At the harmonic transition-state theory on RPBE//rev-vdW-DF2 level, the reaction CH3CHC(O)CHCHCHC* + O* → CH2CHC(O)CHCHCHC* + OH* on Rh(111) (remark: the barrier may be too low, as DFT didn't follow the whole path) shows a 200 °C forward rate constant per site at unit coverages, log10(k/s⁻¹) of 0.7, a 300 °C forward rate constant per site at unit coverages, log10(k/s⁻¹) of 2.9, a 400 °C forward rate constant per site at unit coverages, log10(k/s⁻¹) of 4.4 and a log10 of the reverse rate constant in s⁻¹ at 300 °C, per site at unit coverages of 6.4. According to harmonic transition-state theory on rev-vdW-DF2, dissociation of adsorbed CH₃CH into CH₃C* and H* on Si-terminated C54 TiSi₂(111) (remark: this method missed its lab check on barriers) has a log10(k1/s⁻¹), forward step, T = 200 °C of 8.1, a log10(k1/s⁻¹), forward step, T = 300 °C of 9.0, a log10(k1/s⁻¹), forward step, T = 400 °C of 9.6 and a log10 of the reverse rate constant in s⁻¹ at 300 °C, per site at unit coverages of 8.6. At the harmonic transition-state theory on rev-vdW-DF2 level, the elementary step CH₂C(CH)OH* + * → CH₂C(CH)O* + H* on Ru(101̄1) (remark: this method missed its lab check on barriers) shows a log10(k1/s⁻¹), forward step, T = 200 °C of 5.8, a log10(k1/s⁻¹), forward step, T = 300 °C of 7.1, a log10(k1/s⁻¹), forward step, T = 400 °C of 7.9 and a log10 of the reverse rate constant in s⁻¹ at 300 °C, per site at unit coverages of 2.9. According to harmonic transition-state theory on optB88-vdW//rev-vdW-DF2, the reaction CHC(O)CF2O* → CHC(CF2)O* + O* on Cu(111) (remark: the same calculation in rev-vdW-DF2 missed its lab check on barriers) has a log10(k1/s⁻¹), forward step, T = 200 °C of -2.5, a log10(k1/s⁻¹), forward step, T = 300 °C of 0.3, a log10(k1/s⁻¹), forward step, T = 400 °C of 2.3 and a log10 of the reverse rate constant in s⁻¹ at 300 °C, per site at unit coverages of 10.8. At the harmonic transition-state theory on RPBE//rev-vdW-DF2 level, the elementary step CH₃N(CH₃)CH₂CNCH₃* + * → CH₃NCCH₂* + N(CH₃)₂* on Si-terminated CoSi₂(111) shows a log10(k1/s⁻¹), forward step, T = 200 °C of 6.9, a log10(k1/s⁻¹), forward step, T = 300 °C of 8.2, a log10(k1/s⁻¹), forward step, T = 400 °C of 9.1 and a log10 of the reverse rate constant in s⁻¹ at 300 °C, per site at unit coverages of 2.2. At the harmonic transition-state theory on rev-vdW-DF2 level, the reaction Hacac* → acac* + H* on Ni/Si-terminated NiSi(111) (Hacac: acetylacetone (enol), acac: acetylacetonate) (remark: this method missed its lab check on barriers) shows a log10(k1/s⁻¹), forward step, T = 200 °C of 12.0, a log10(k1/s⁻¹), forward step, T = 300 °C of 12.3, a log10(k1/s⁻¹), forward step, T = 400 °C of 12.5, a log10 of the reverse rate constant in s⁻¹ at 300 °C, per site at unit coverages of 1.5 and a log10 of the reaction probability per incident gas molecule at 300 °C of 0.0. At the harmonic transition-state theory on rev-vdW-DF2 level, the reaction NH3* → NH2* + H* on Si-terminated NbSi2(10-12) (remark: this method missed its lab check on barriers) shows a log10(k1/s⁻¹), forward step, T = 200 °C of 3.6, a log10(k1/s⁻¹), forward step, T = 300 °C of 5.2, a log10(k1/s⁻¹), forward step, T = 400 °C of 6.3, a log10 of the reverse rate constant in s⁻¹ at 300 °C, per site at unit coverages of -2.5 and a log10 of the reaction probability per incident gas molecule at 300 °C of -3.6. According to harmonic transition-state theory on rev-vdW-DF2, CH₃NCH(ads) → CH₂NCH(ads) + H(ads) on ε-TaN(101̄1) (N termination) (remark: this method missed its lab check on barriers) has a log10(k1/s⁻¹), forward step, T = 200 °C of 0.9, a log10(k1/s⁻¹), forward step, T = 300 °C of 2.9, a log10(k1/s⁻¹), forward step, T = 400 °C of 4.3 and a log10 of the reverse rate constant in s⁻¹ at 300 °C, per site at unit coverages of -1.9.